With r2SCAN meta-GGA, we obtain for monoclinic CaO8Te3 in C2/c, #15 (T/K = 300) a κ_L along a in a single 100 nm grain of 2.9 W m-1 K-1, a single-grain lattice thermal conductivity κ_l (b axis, 100 nm grain) of 1.9 W m-1 K-1 and a lattice thermal conductivity κ_L of an individual 100 nm crystallite along the c axis of 3.7 W m-1 K-1.